First-principles data

AlAgCa$_2$ in P2$_1$/m, monoclinic
functional: DFT-r2SCAN
field gradient Vzz (Ag): -7.76 ×10²¹ V/m²
field gradient's asymmetry (Ag): 0.62
field gradient Vzz (Al): -0.49 ×10²¹ V/m²
field gradient's asymmetry (Al): 0.37
quadrupole coupling size (Al): 1.74 MHz
highest NQR line (Al): 0.509 MHz

SnMnAg$_2$Te$_4$ in Pmn2$_1$, orthorhombic
functional: r²SCAN+rVV10
field gradient Vzz (Sn): 1.58 ×10²¹ V/m²
field gradient's asymmetry (Sn): 0.71

GaAu$_2$Ca$_3$ in P4/mmm, tetragonal
functional: DFT-r2SCAN
field gradient Vzz (Ga): -4.70 ×10²¹ V/m²
field gradient's asymmetry (Ga): 0.00
quadrupole coupling size (Ga): 19.4 MHz
highest NQR line (Ga): 9.72 MHz

C$_{18}$H$_{14}$BrNO$_2$ in P$\bar{1}$, triclinic
functional: r²SCAN+rVV10
field gradient Vzz (N): -7.95 ×10²¹ V/m²
field gradient's asymmetry (N): 0.06
quadrupole coupling size (N): 3.93 MHz
highest NQR line (N): 3.01 MHz
field gradient Vzz (Br): 73.0 ×10²¹ V/m²
field gradient's asymmetry (Br): 0.10

ilmenite-type CuVO3 in R-3
functional: DFT-r2SCAN
field gradient Vzz (Cu): 1.60 ×10²¹ V/m²
field gradient's asymmetry (Cu): 0.00
quadrupole coupling size (Cu): 8.52 MHz
highest NQR line (Cu): 4.26 MHz
field gradient Vzz (V): 3.78 ×10²¹ V/m²
field gradient's asymmetry (V): 0.00

GaRh$_3$Pu$_2$ in R$\bar{3}$m, rhombohedral
functional: DFT-r2SCAN
field gradient Vzz (Rh): -10.3 ×10²¹ V/m²
field gradient's asymmetry (Rh): 0.98
field gradient Vzz (Ga): -7.63 ×10²¹ V/m²
field gradient's asymmetry (Ga): 0.06
quadrupole coupling size (Ga): 31.6 MHz
highest NQR line (Ga): 15.8 MHz

RuAg$_2$F$_8$ in C2/m, monoclinic
functional: DFT-r2SCAN
field gradient Vzz (Ag): 6.18 ×10²¹ V/m²
field gradient's asymmetry (Ag): 1
field gradient Vzz (Ru): 2.93 ×10²¹ V/m²
field gradient's asymmetry (Ru): 0.04
quadrupole coupling size (Ru): 32.6 MHz
highest NQR line (Ru): 9.77 MHz

GaRu$_2$Sc$_8$ in Imm2, orthorhombic
functional: DFT-r2SCAN
field gradient Vzz (Ru): 6.65 ×10²¹ V/m²
field gradient's asymmetry (Ru): 0.50
quadrupole coupling size (Ru): 74.0 MHz
highest NQR line (Ru): 21.2 MHz
field gradient Vzz (Ga): -2.45 ×10²¹ V/m²
field gradient's asymmetry (Ga): 0.75

Ti$_2$Sr$_3$O$_5$F$_4$ in I4/mmm, tetragonal
functional: DFT-r2SCAN
field gradient Vzz (Ti): 2.91 ×10²¹ V/m²
field gradient's asymmetry (Ti): 0.00
quadrupole coupling size (Ti): 17.4 MHz
highest NQR line (Ti): 3.72 MHz

Rh$_9$La$_3$GeB$_2$ in P$\bar{3}$m1, trigonal
functional: DFT-r2SCAN
field gradient Vzz (Ge): -1.13 ×10²¹ V/m²
field gradient's asymmetry (Ge): 0.00
quadrupole coupling size (Ge): 5.36 MHz
highest NQR line (Ge): 0.894 MHz
field gradient Vzz (B): 0.01 ×10²¹ V/m²

Sn$_3$IrLa in Pmn2$_1$, orthorhombic
functional: DFT-r2SCAN
field gradient Vzz (La): -11.9 ×10²¹ V/m²
field gradient's asymmetry (La): 0.17
quadrupole coupling size (La): 59.4 MHz
highest NQR line (La): 12.7 MHz

Cr3Si-type HgTi$_3$
functional: DFT-r2SCAN
field gradient Vzz (Ti): 1.92 ×10²¹ V/m²
field gradient's asymmetry (Ti): 0.09
quadrupole coupling size (Ti): 11.5 MHz
highest NQR line (Ti): 2.46 MHz

CeTlRbF$_6$ in P4$_2$nm, tetragonal
functional: DFT-r2SCAN
field gradient Vzz (Ce): -9.85 ×10²¹ V/m²
field gradient's asymmetry (Ce): 0.89

ZnNbHf$_2$ in P4/mmm, tetragonal
functional: DFT-r2SCAN
field gradient Vzz (Hf): 8.39 ×10²¹ V/m²
field gradient's asymmetry (Hf): 0.00
quadrupole coupling size (Hf): 684 MHz
highest NQR line (Hf): 147 MHz
field gradient Vzz (Nb): 7.83 ×10²¹ V/m²
field gradient's asymmetry (Nb): 0.00

C$_6$H$_3$ClN$_2$O$_4$ in P2$_1$2$_1$2$_1$, orthorhombic
functional: r²SCAN+rVV10
field gradient Vzz (Cl): 36.0 ×10²¹ V/m²
field gradient's asymmetry (Cl): 0.18
quadrupole coupling size (Cl): 71.0 MHz
highest NQR line (Cl): 35.7 MHz

Ga$_3$TlI$_4$ in Cmmm, orthorhombic
functional: r²SCAN+rVV10
field gradient Vzz (Tl): 1.21 ×10²¹ V/m²
field gradient's asymmetry (Tl): 0.90

Ba2MgPd2Al in Ibam
functional: r²SCAN+rVV10
field gradient Vzz (Al): -0.74 ×10²¹ V/m²
field gradient's asymmetry (Al): 0.15
quadrupole coupling size (Al): 2.64 MHz
highest NQR line (Al): 0.787 MHz

Zn$_3$RuY$_4$ in P4/mmm, tetragonal
functional: DFT-r2SCAN
field gradient Vzz (Ru): 3.55 ×10²¹ V/m²
field gradient's asymmetry (Ru): 0.00
quadrupole coupling size (Ru): 39.5 MHz
highest NQR line (Ru): 11.8 MHz

NiY$_2$As$_2$ in P6$_3$/mmc, hexagonal
functional: DFT-r2SCAN
field gradient Vzz (Y): -0.71 ×10²¹ V/m²
field gradient's asymmetry (Y): 0.00
field gradient Vzz (Ni): 3.56 ×10²¹ V/m²
field gradient's asymmetry (Ni): 0.00
quadrupole coupling size (Ni): 14.0 MHz
highest NQR line (Ni): 6.98 MHz

MnMgN$_2$ in R$\bar{3}$m, rhombohedral
functional: DFT-r2SCAN
field gradient Vzz (Mg): -0.22 ×10²¹ V/m²
field gradient's asymmetry (Mg): 0.03
quadrupole coupling size (Mg): 1.04 MHz
highest NQR line (Mg): 0.313 MHz
field gradient Vzz (Mn): -0.37 ×10²¹ V/m²
field gradient's asymmetry (Mn): 0.64

Ga$_2$ZnLa$_8$ in C2/m, monoclinic
functional: DFT-r2SCAN
field gradient Vzz (Zn): -2.29 ×10²¹ V/m²
field gradient's asymmetry (Zn): 0.13
quadrupole coupling size (Zn): 6.76 MHz
highest NQR line (Zn): 2.02 MHz
field gradient Vzz (Ga): -1.92 ×10²¹ V/m²
field gradient's asymmetry (Ga): 0.25

Al$_7$Mn$_5$Y in Cm, monoclinic
functional: DFT-r2SCAN
field gradient Vzz (Y): 3.18 ×10²¹ V/m²
field gradient's asymmetry (Y): 0.39

Ag2Cu2F5 in Imma
functional: r²SCAN+U
field gradient Vzz (Ag): -4.47 ×10²¹ V/m²
field gradient's asymmetry (Ag): 0.96

MgPt2Sn2 in C2/m
functional: DFT-r2SCAN
field gradient Vzz (Mg): -3.78 ×10²¹ V/m²
field gradient's asymmetry (Mg): 0.38
quadrupole coupling size (Mg): 18.2 MHz
highest NQR line (Mg): 5.31 MHz
field gradient Vzz (Sn): 10.4 ×10²¹ V/m²
field gradient's asymmetry (Sn): 0.76